DFT (r2SCAN) run on ordered Cs0.5K0.5GeBr3 [Pm], -2% uniaxial strain parallel to [100] finished: me* = 0.56 m0
DFT-PBE run on PbFBr [P4/nmm] finished: me* = 0.46 m0